- Ir(hfac)(CO)2 adsorbed on Ir(111) precovered with 5.0 O per nm², 1.61 nm² cell, hfac: hexafluoroacetylacetonate: r²SCAN+rVV10//rev-vdW-DF2 (remark: the same calculation in rev-vdW-DF2 missed its lab check on clean surfaces) adsorption energy E_ads (negative = bound) -3.07 eV, shift in adsorption energy vs. the clean surface (positive if weaker) 0.55 eV
- MoO2Cl2 adsorbed on fluorinated bixbyite In2O3(111) with 10.1 F per nm², molecular adsorbate, areal density 0.56 nm⁻²: rev-vdW-DF2//r²SCAN+rVV10 (remark: not checked against measurements; one of several forms of this termination; at best metastable, as a reacted form is lower in r2SCAN+rVV10) adsorption energy (negative if bound) -1.19 eV
- SiMe3Cl adsorbed on bare diamond(100), with symmetric dimers (2×1), coverage 0.99 per nm², intact: ωB97M-V//r²SCAN+rVV10 (remark: the same calculation in r2SCAN+rVV10 missed its lab check; at best metastable, as a reacted form is lower in r2SCAN+rVV10) adsorption energy (negative if bound) -0.56 eV
- (CH3)2NNH2 on the (0001) face of ruthenium precovered by 1,3-cyclohexadiene at 1.9 per nm², 1.59 nm² cell, chd: 1,3-cyclohexadiene: rev-vdW-DF2 (remark: this method missed its lab check on clean surfaces) adsorption energy E_ads (negative = bound) -1.28 eV
- MeOH adsorbed on β-Si3N4(10-10) with 4.5 NH2 and 4.5 NH per nm², molecular adsorbate, areal density 0.76 nm⁻²: HSE06-D3//r²SCAN+rVV10 (remark: not checked against measurements) adsorption energy (negative if bound) -0.70 eV
- MoCp(CO)2(NO) adsorbed on Mo(321) precovered with 10.8 H per nm², slab cell with a surface area of 1.67 nm²: RPBE//rev-vdW-DF2 (remark: the same calculation in rev-vdW-DF2 missed its lab check on clean surfaces; an adsorbed state may be short-lived) adsorption energy E_ads (negative = bound) -1.41 eV
- Pt(CH2CHCH2)2 adsorbed on Si-terminated PtSi(011) (axes b < a < c) precovered with 3.8 CH3 per nm², 1.58 nm² cell: r²SCAN+rVV10//rev-vdW-DF2 (remark: the same calculation in rev-vdW-DF2 missed its lab check on clean surfaces; the layer rearranges into a higher form than its reference, and a lower one may exist) adsorption energy E_ads (negative = bound) -2.69 eV, shift in adsorption energy vs. the clean surface (positive if weaker) 1.76 eV
- SiH2I2 adsorbed on chlorinated rutile TiO2(110), with 2.6 terminal Cl and 2.6 bridging Cl per nm², coverage 0.87 per nm², intact: HSE06-D3//r²SCAN+rVV10 (remark: not checked against measurements; depends on the slab's thickness) adsorption energy (negative if bound) -1.16 eV
- WO2Cl2 adsorbed on Si-terminated tetragonal WSi2(112) precovered with 8.0 Cl per nm², 1.24 nm² cell: RPBE//rev-vdW-DF2 (remark: the same calculation in rev-vdW-DF2 missed its lab check on clean surfaces; the surface itself rearranges; the layer rearranges into a higher form than its reference, and a lower one may exist; an adsorbed state may be short-lived; the layer has a lower arrangement that the search missed; may include a further rebuilding of the surface) adsorption energy E_ads (negative = bound) 2.18 eV
- AlH(CH3)2 on Al3Ta(110) with Al termination and an Br precoverage of 7.2 per nm², slab cell with a surface area of 1.4 nm²: r²SCAN+rVV10//rev-vdW-DF2 (remark: the same calculation in rev-vdW-DF2 missed its lab check on clean surfaces; the surface itself rearranges; the layer rearranges into a lower form than its reference; may include a further rebuilding of the surface) adsorption energy E_ads (negative = bound) -1.16 eV
- N2H4 on Rh(111) with 1.9 preadsorbed MeCp ligands per nm², slab cell with a surface area of 1.57 nm²: r²SCAN+rVV10//rev-vdW-DF2 (remark: the same calculation in rev-vdW-DF2 missed its lab check on clean surfaces; the slab's lower magnetic state isn't used) adsorption energy E_ads (negative = bound) -1.30 eV
- Mo(C6H6)2 adsorbed on Si(100)-(2×1), with one OH and one H on each dimer, and every OH on the same side of the row, coverage 0.85 per nm², intact: rev-vdW-DF2//r²SCAN+rVV10 (remark: not checked against measurements; the surface is metastable, as it has a lower form) adsorption energy (negative if bound) -0.80 eV
- NH2/Cu(110), clean surface, molecular adsorbate, areal density 0.93 nm⁻²: r²SCAN+rVV10 (remark: this method missed its lab check) adsorption energy (negative if bound) -3.08 eV
- Ti(NMe2)4 adsorbed on bare Si0.5Ge0.5(100), with buckled dimers (p(2×2)), molecular adsorbate, areal density 0.82 nm⁻²: rev-vdW-DF2//r²SCAN+rVV10 (remark: the same calculation in r2SCAN+rVV10 missed its lab check; partly dissociated, with a bond stretched by over 18%; one random arrangement of the alloy) adsorption energy (negative if bound) -2.78 eV
- atomic I adsorbed on Si-terminated CoSi2(111) precovered with 3.4 (EtCp) per nm², slab cell with a surface area of 1.49 nm²: r²SCAN+rVV10//rev-vdW-DF2 (remark: the same calculation in rev-vdW-DF2 missed its lab check on clean surfaces; the layer has a lower arrangement that the search missed) adsorption energy E_ads (negative = bound) -2.35 eV
- C2H6 on Al-terminated NiAl(100): r²SCAN+rVV10//rev-vdW-DF2 (remark: the same calculation in rev-vdW-DF2 missed its lab check) adsorption energy E_ads (negative = bound) -0.18 eV, formation energy w.r.t. CH4(g) + H2(g) 0.62 eV
- CH3C(O)CHCCH2 adsorbed on Al/Cu-terminated η2-CuAl(001) (axes b < c < a): r²SCAN+rVV10//rev-vdW-DF2 (remark: the same calculation in rev-vdW-DF2 missed its lab check) adsorption energy E_ads (negative = bound) -3.46 eV, formation energy referenced to gas-phase CH4, H2O and H2 4.66 eV
- BCl3 on AlN(10-10) with full NH2 coverage of the top Al atoms and full H coverage of the top N atoms (one per atom), molecular adsorbate, areal density 1.08 nm⁻²: RPBE-D3//r²SCAN+rVV10 (remark: not checked against measurements) adsorption energy (negative if bound) -1.62 eV
- Al(CH3)2Cl* on Al/Co-terminated CoAl(110) precovered with 6.6 CO/nm², slab cell with a surface area of 0.91 nm²: RPBE//rev-vdW-DF2 (remark: the same calculation in rev-vdW-DF2 missed its lab check on clean surfaces) adsorption energy E_ads (negative = bound) 0.20 eV
- acetylacetone (enol) adsorbed on Ge(111), with one H on each top Ge atom, molecular adsorbate, areal density 0.80 nm⁻²: ωB97M-V//r²SCAN+rVV10 (remark: not checked against measurements) adsorption energy (negative if bound) -0.43 eV
- SiMe3Cl adsorbed on bare Ni(100), coverage 1.04 per nm², intact: r²SCAN+rVV10 (remark: this method missed its lab check; at best metastable, as a reacted form is lower in r2SCAN+rVV10) adsorption energy (negative if bound) -0.89 eV
- NbF5 adsorbed on Si-terminated NbSi2(10-12) precovered with 9.8 H per nm², 1.53 nm² cell: optB88-vdW//rev-vdW-DF2 (remark: the same calculation in rev-vdW-DF2 missed its lab check on clean surfaces; it may split as it lands) adsorption energy E_ads (negative = bound) -0.66 eV
- Ni(CO)4 adsorbed on Ni/Si-terminated NiSi(111) precovered with 5.2 Cl per nm², 1.16 nm² cell: r²SCAN+rVV10//rev-vdW-DF2 (remark: the same calculation in rev-vdW-DF2 missed its lab check on clean surfaces; an adsorbed state may be short-lived) adsorption energy E_ads (negative = bound) -0.43 eV
- SiH4 on Si-terminated tetragonal MoSi2(112) with 9.7 preadsorbed F atoms per nm², slab cell with a surface area of 1.24 nm²: optB88-vdW//rev-vdW-DF2 (remark: the same calculation in rev-vdW-DF2 missed its lab check on clean surfaces; the surface itself rearranges; may include a further rebuilding of the surface) adsorption energy E_ads (negative = bound) -0.40 eV, shift in adsorption energy vs. the clean surface (positive if weaker) -0.12 eV
- atomic N adsorbed on amorphous Si2N2O with 1.7 NH2, 3.4 OH and 3.4 NH per nm², coverage 0.85 per nm²: ωB97M-V//r²SCAN+rVV10 (remark: not checked against measurements; one small patch, and a learned potential made the glass; the surface is metastable, as it has a lower form; a bond of the surface opens) adsorption energy (negative if bound) -2.67 eV, adsorption energy E_ads, with ½ E(N2) as the adsorbate reference 2.34 eV
- AlH2(hfac) adsorbed on Al/Cu-terminated θ-CuAl2(101), hfac: hexafluoroacetylacetonate: r²SCAN+rVV10//rev-vdW-DF2 (remark: the same calculation in rev-vdW-DF2 missed its lab check) adsorption energy E_ads (negative = bound) -2.38 eV, ΔE_f (vs. Al(s), H2O(g), CH4(g), HF(g), H2(g)) 7.20 eV
- adsorbed SiH2Cl2 on a GaN(0001) surface with H on 75% of the top Ga atoms, molecular adsorbate, areal density 0.95 nm⁻²: RPBE-D3//r²SCAN+rVV10 (remark: not checked against measurements; the slab has an unscreened polarization field; at best metastable, as a reacted form is lower in r2SCAN+rVV10; a bond of the surface opens) adsorption energy (negative if bound) -0.58 eV
- ZrCl4 on clean sphalerite-structure ZnS(110), molecular adsorbate, areal density 0.82 nm⁻²: HSE06-D3//r²SCAN+rVV10 (remark: the same calculation in r2SCAN+rVV10 missed its lab check) adsorption energy (negative if bound) -1.61 eV
- HBr adsorbed on Pt(111), with a quarter layer of O in fcc hollows (2×2), coverage 0.94 per nm², intact: r²SCAN+rVV10 (remark: not checked against measurements; at best metastable, as a reacted form is lower in r2SCAN+rVV10) adsorption energy (negative if bound) -0.59 eV
- TiCpCl3 adsorbed on Al-terminated Al3Ti(110) precovered with 8.6 Cl per nm², slab cell with a surface area of 1.4 nm²: r²SCAN+rVV10//rev-vdW-DF2 (remark: the same calculation in rev-vdW-DF2 missed its lab check on clean surfaces; the surface itself rearranges; an adsorbed state may be short-lived; may include a further rebuilding of the surface; the layer is metastable) adsorption energy E_ads (negative = bound) -0.55 eV
- SiCl4 on Mo3Si(110) with Si termination and an N precoverage of 11.8 per nm², slab cell with a surface area of 1.35 nm²: RPBE//rev-vdW-DF2 (remark: the same calculation in rev-vdW-DF2 missed its lab check on clean surfaces; the surface itself rearranges; the layer rearranges into a lower form than its reference; may include a further rebuilding of the surface) adsorption energy E_ads (negative = bound) 0.30 eV, shift in adsorption energy vs. the clean surface (positive if weaker) 0.00 eV
- pyridine adsorbed on fluorinated bixbyite Y2O3(111), with 9.3 F per nm², coverage 0.52 per nm², intact: HSE06-D3//r²SCAN+rVV10 (remark: not checked against measurements; one of several forms of this termination) adsorption energy (negative if bound) -1.15 eV